First-principles data

DFT-LDA gives GaHfZn (Imma) a density of states within about 0.2 eV of the Fermi level of 0.536 states/eV per atom.
rVV10 gives Na (Im-3m) a density of states within about 0.2 eV of the Fermi level of 0.441 states/eV per atom, a mean Fermi velocity of 10.91 10⁵ m/s, a Drude plasma energy (mean over directions) of 6.195 eV and a resistivity times mean free path, ρλ (mean over directions) of 13.49 10⁻¹⁶ Ω m². In experiments on it, the plasma energy is 5.91 eV (from optical plasma edge, core polarisation neglected).